[r²SCAN+rVV10 shifted to the HSE06 gap] C₁₄H₁₂CoN₂O₁₀ (P1̄, triclinic): onset of direct absorption at 1 per μm = 2.78 eV, calculated onset above band gap = 0.03 eV, onset of direct absorption at 10 per μm = 5.31 eV, direct absorption at 589 nm = 0.00 per μm, efficiency of an ideal solar cell 0.5 μm thick by direct absorption = 6.2 %
[r²SCAN] La2Mg3Ag (Pmm2): field gradient Vzz (Ag) = 9.57 ×10²¹ V/m², field gradient's asymmetry (Ag) = 0.05
[r²SCAN] CrMnV₂ (P4/mmm, tetragonal): net magnetic moment = 0.2 μB per atom
[r²SCAN] AgCaNi (Imma, orthorhombic): volume = 18 Å³ per atom
[r²SCAN+rVV10] CeS₄Tl₄ (C2/m, monoclinic): calculated least direct gap = 0.79 eV, calculated band gap with spin-orbit coupling = 0.65 eV
[r²SCAN+U] InO₁₀U₃ (P1̄, triclinic): elastic constant (C44) = 66.2 GPa, elastic constant (C55) = 77.1 GPa, elastic constant (C66) = 94.4 GPa, elastic constant (C14) = -21.2 GPa, elastic constant (C15) = -8.9 GPa, elastic constant (C16) = 0.0 GPa
[r²SCAN with spin–orbit coupling] K₂LiNbO₄ (P2₁/c, monoclinic): valence spin splitting = 0.00 meV, valence spin splitting coefficient α = 0.00 eV Å, conduction spin splitting = 0.00 meV, conduction spin splitting coefficient α = 0.00 eV Å
[r²SCAN] Sc₆YZr (P6̄m2, hexagonal): shear modulus = 32.9 GPa, Young's modulus = 82.9 GPa, Poisson ratio = 0.26, density = 3.65 g/cm³, hydrostatic bulk modulus = 57.5 GPa, universal anisotropy index = 0.05
[r²SCAN] IrPtZn6 (Fmmm): states at the Fermi level = 0.31 per eV per atom
[r²SCAN] LaCr2Al20 (Fd-3m): reflectance (450 nm) = 63 %, reflectance (550 nm) = 70 %, reflectance (633 nm) = 72 %, reflectance (650 nm) = 73 %
[r²SCAN] K₃O₈P₂Tb (P2₁/m, monoclinic): electrons per atom (filled shells, K 3p) = 6.0, band centre from the valence band top (filled shells, K 3p) = -11.43 eV, electrons per atom (filled shells, Tb 5d) = 1.2, band centre from the valence band top (filled shells, Tb 5d) = -3.41 eV, electrons per atom (filled shells, P 3p) = 1.1, band centre from the valence band top (filled shells, P 3p) = -4.76 eV
[r²SCAN] Fe₄InRh₅ (P4/mmm, tetragonal): log moment slope with log volume = 0.33, hydrostatic bulk modulus = 197 GPa